{"compound": "m-hafnium oxide", "system": "defect pair of aluminum at the hafnium position and aluminum at the hafnium position, total magnetization (μB): 0 for q = 0, 1 for q = -1, metastable minimum for q = -1", "method": "HISS", "remark": "a lower electronic state was found; one charge is never the lowest (negative U); from an extrapolated curve; such values missed their lab check", "relaxation energy (charge -1, from the geometry of charge 0) [eV]": 4.70}
{"compound": "wurtzite aluminum nitride", "space_group": "P6_3mc", "system": "carbon at the aluminum position, total magnetization (μB): 0 for q = -1, 1 for q = -2, metastable minimum for q = -1", "method": "r2SCAN", "remark": "it has rearranged away from the named sites; one charge is never the lowest (negative U); such values missed their lab check", "relaxation energy (charge -1, from the geometry of charge -2) [eV]": 1.50}
{"compound": "4H-silicon carbide", "space_group": "P6_3mc", "system": "defect pair of beryllium at the silicon position and magnesium at the silicon position, both on k sites of Si, spin moment 0 μB in charge state -2 and 1 μB in charge state -3, metastable in charge state -3", "method": "HISS", "remark": "the spin is unsure; a lower electronic state was found; the pair isn't bound at some charges; such values missed their lab check", "relaxation energy (charge -2, from the geometry of charge -3) [eV]": 0.53, "Huang Rhys factor (charge -2, from the geometry of charge -3)": 14, "effective phonon energy (charge -2, along the -2/-3 configuration coordinate) [meV]": 34, "relaxation energy (charge -3, from the geometry of charge -2) [eV]": 1.00, "Huang Rhys factor (charge -3, from the geometry of charge -2)": 18, "effective phonon energy (charge -3, along the -2/-3 configuration coordinate) [meV]": 53}
{"compound": "β-gallium oxide", "space_group": "C2/m", "system": "niobium at the gallium position, 6-coordinate Ga site, mean Ga–O bond length 2.00 Å, spin-only moments 0 μB (charge +2) and 1 μB (charge +1)", "method": "r2SCAN", "remark": "from an extrapolated curve; such values missed their lab check", "relaxation energy (charge +1, from the geometry of charge +2) [eV]": 0.92, "Huang Rhys factor (charge +1, from the geometry of charge +2)": 19}
{"compound": "HfZrO4 (HZO)", "space_group": "Pc", "system": "oxygen–zirconium divacancy, O site, 1 Hf + 2 Zr neighbours at a mean 2.11 Å, net moment 1 μB at charge +1 and 0 μB at charge 0, metastable form at charge +1", "method": "r2SCAN", "remark": "from an extrapolated curve; such values missed their lab check", "relaxation energy (charge +1, from the geometry of charge 0) [eV]": 0.86, "Huang Rhys factor (charge +1, from the geometry of charge 0)": 25}
{"compound": "diamond cubic Si", "space_group": "Fd-3m", "system": "Pt on Si's site next to Te on Si's site, net spin 1 μB at charge +1 and 0 μB at charge 0", "method": "DD-r²SCAN", "remark": "the spin is unsure; such values missed their lab check", "relaxation energy (charge +1, from the geometry of charge 0) [eV]": 0.17, "Huang Rhys factor (charge +1, from the geometry of charge 0)": 12, "effective phonon energy (charge +1, along the +1/0 configuration coordinate) [meV]": 14, "relaxation energy (charge 0, from the geometry of charge +1) [eV]": 0.15, "Huang Rhys factor (charge 0, from the geometry of charge +1)": 12, "effective phonon energy (charge 0, along the +1/0 configuration coordinate) [meV]": 13}
{"compound": "hexagonal gallium nitride", "system": "defect pair of lithium at the gallium position and scandium at the gallium position, total spin moment of 2 μB in the 0 charge state and 1 μB in the -1 charge state", "method": "DD-r²SCAN", "remark": "the spin is unsure; from an extrapolated curve; such values missed their lab check", "relaxation energy (charge 0, from the geometry of charge -1) [eV]": 0.59, "Huang Rhys factor (charge 0, from the geometry of charge -1)": 14}